Computed values

NiPd$_5$Hg$_4$ [P4/m]
functional: r²SCAN
D$_{calc}$: 13.93 g/cm3
energy relative to the most stable decomposition products: 51 meV/atom
cohesive energy: 2.85 eV per atom
total density of states (TDOS) at E$_F$: 0.38 per eV per atom

Mn$_2$InTiTe$_5$ [Pm]
functional: r²SCAN+rVV10
D$_{calc}$: 5.60 g/cm3
energy relative to the most stable decomposition products: 69 meV/atom
cohesive energy: 3.56 eV per atom
total density of states (TDOS) at E$_F$: 0.11 per eV per atom

CoNiAs [Cmcm]
functional: r²SCAN
D$_{calc}$: 8.76 g/cm3
cohesive energy: 4.10 eV per atom
total density of states (TDOS) at E$_F$: 0.469 per eV per atom

TiWO4 [P2/c]
functional: r²SCAN
D$_{calc}$: 7.72 g/cm3
energy relative to the most stable decomposition products: 85 meV/atom
cohesive energy: 6.63 eV per atom
total density of states (TDOS) at E$_F$: 0.11 per eV per atom

AgAuCF$_6$ [P-1]
functional: r²SCAN+rVV10
D$_{calc}$: 5.83 g/cm3
energy relative to the most stable decomposition products: 185 meV/atom
cohesive energy: 3.63 eV per atom

ZnPd$_2$SiO$_5$ [P222$_1$]
functional: r²SCAN
D$_{calc}$: 5.73 g/cm3
energy relative to the most stable decomposition products: 58 meV/atom
cohesive energy: 4.76 eV per atom
total density of states (TDOS) at E$_F$: 0.06 per eV per atom

Au2RuMoO6 [P3]
functional: r²SCAN
D$_{calc}$: 8.25 g/cm3
energy relative to the most stable decomposition products: 67 meV/atom
cohesive energy: 4.72 eV per atom
total density of states (TDOS) at E$_F$: 0.22 per eV per atom

MgTiTeO$_6$ [P312]
functional: r²SCAN+U
D$_{calc}$: 4.87 g/cm3
energy relative to the most stable decomposition products: 57 meV/atom

ScHg₂Sn [P4/mmm]
functional: r²SCAN+rVV10
D$_{calc}$: 10.81 g/cm3
cohesive energy: 2.65 eV per atom
total density of states (TDOS) at E$_F$: 0.35 per eV per atom

Hf3BN5 [Pnma]
functional: r²SCAN+rVV10
D$_{calc}$: 10.05 g/cm3
energy relative to the most stable decomposition products: 46 meV/atom
cohesive energy: 7.38 eV per atom

CoRuO$_3$ [C2/m]
functional: r²SCAN+U
D$_{calc}$: 5.94 g/cm3
energy relative to the most stable decomposition products: 291 meV/atom
total density of states (TDOS) at E$_F$: 0.35 per eV per atom

MnTiF6 [R-3]
functional: r²SCAN+U
D$_{calc}$: 3.21 g/cm3
energy relative to the most stable decomposition products: -68 meV/atom
measured: MnTiF6 (VF3 type, R-3c): density 3.09 g/cm³ (powder, X-ray density)

Fe$_2$O$_2$(OH) [P1]
functional: r²SCAN+U+rVV10
D$_{calc}$: 4.22 g/cm3
energy relative to the most stable decomposition products: 54 meV/atom

AuTaWTe5 [P1]
functional: r²SCAN+rVV10
D$_{calc}$: 8.39 g/cm3
energy relative to the most stable decomposition products: 92 meV/atom
cohesive energy: 4.27 eV per atom
total density of states (TDOS) at E$_F$: 0.35 per eV per atom

Sr$_2$ZrSe$_4$ [P6$_3$/mmc]
functional: r²SCAN
D$_{calc}$: 4.46 g/cm3
energy relative to the most stable decomposition products: 195 meV/atom
cohesive energy: 4.61 eV per atom

WSbO$_5$ [P-1]
functional: r²SCAN+rVV10
D$_{calc}$: 7.37 g/cm3
energy relative to the most stable decomposition products: 24 meV/atom
cohesive energy: 5.62 eV per atom

ZnSr<sub>2</sub>GeS<sub>5</sub> [P2<sub>1</sub>/c, #14]
functional: r²SCAN
D$_{calc}$: 3.49 g/cm3
energy relative to the most stable decomposition products: 76 meV/atom
cohesive energy: 4.05 eV per atom

Ca$_4$SiO$_2$ [P4mm]
functional: r²SCAN
D$_{calc}$: 2.74 g/cm3
energy relative to the most stable decomposition products: 42 meV/atom
cohesive energy: 4.72 eV per atom
total density of states (TDOS) at E$_F$: 0.09 per eV per atom

TaCo$_2$As$_3$ [Pmn2$_1$]
functional: r²SCAN+rVV10
D$_{calc}$: 9.99 g/cm3
energy relative to the most stable decomposition products: 35 meV/atom
cohesive energy: 4.94 eV per atom
total density of states (TDOS) at E$_F$: 0.30 per eV per atom

Zn$_3$PtO$_5$ [P6$_3$/mmc]
functional: r²SCAN
D$_{calc}$: 7.53 g/cm3
energy relative to the most stable decomposition products: 138 meV/atom
cohesive energy: 3.88 eV per atom
total density of states (TDOS) at E$_F$: 0.30 per eV per atom

SrInAlO$_4$ [Pnma]
functional: r²SCAN
D$_{calc}$: 5.52 g/cm3
energy relative to the most stable decomposition products: 85 meV/atom
cohesive energy: 5.43 eV per atom

ScInHfS$_5$ [P-1]
functional: r²SCAN+rVV10
D$_{calc}$: 4.64 g/cm3
energy relative to the most stable decomposition products: 22 meV/atom
cohesive energy: 5.20 eV per atom

ScAlP [P4/nmm]
functional: r²SCAN+rVV10
D$_{calc}$: 3.18 g/cm3
energy relative to the most stable decomposition products: 37 meV/atom
cohesive energy: 4.94 eV per atom
total density of states (TDOS) at E$_F$: 0.20 per eV per atom

YTiN$_2$ [C2/m]
functional: r²SCAN
D$_{calc}$: 5.68 g/cm3
energy relative to the most stable decomposition products: 86 meV/atom
cohesive energy: 6.46 eV per atom
total density of states (TDOS) at E$_F$: 0.31 per eV per atom

Hf3W2Tc4Zn [R3m]
functional: r²SCAN
D$_{calc}$: 13.36 g/cm3
energy relative to the most stable decomposition products: 157 meV/atom
cohesive energy: 6.38 eV per atom
total density of states (TDOS) at E$_F$: 0.75 per eV per atom

Fe$_{21}$Ga$_9$O$_{40}$ [C2]
functional: r²SCAN+U
D$_{calc}$: 5.44 g/cm3
energy relative to the most stable decomposition products: 11 meV/atom

Ga2TeF4 [P21/c]
functional: r²SCAN
D$_{calc}$: 4.49 g/cm3
energy relative to the most stable decomposition products: 56 meV/atom
cohesive energy: 3.89 eV per atom

La$_3$Co$_2$C$_3$ [I4/mmm]
functional: r²SCAN
D$_{calc}$: 6.35 g/cm3
energy relative to the most stable decomposition products: 141 meV/atom
cohesive energy: 5.62 eV per atom
total density of states (TDOS) at E$_F$: 0.58 per eV per atom

Hf$_4$Mo$_4$N$_3$ [P4/mmm]
functional: r²SCAN
D$_{calc}$: 12.26 g/cm3
cohesive energy: 6.76 eV per atom
total density of states (TDOS) at E$_F$: 0.359 per eV per atom

CuGaSiP$_3$ [Pnnm], spin polarization neglected
functional: r²SCAN+rVV10
D$_{calc}$: 3.84 g/cm3
cohesive energy: 4.04 eV per atom
total density of states (TDOS) at E$_F$: 0.106 per eV per atom

KCN (potassium cyanide) [C2/m]
functional: r²SCAN
D$_{calc}$: 1.98 g/cm3
energy relative to the most stable decomposition products: 138 meV/atom
cohesive energy: 4.78 eV per atom
measured: KCN (cubic, Fm-3m): density 1.553 g/cm³ (single crystal, 298 K)

SrGaSn5 [Cm]
functional: GGA-PBEsol
D$_{calc}$: 5.99 g/cm3
total density of states (TDOS) at E$_F$: 0.12 per eV per atom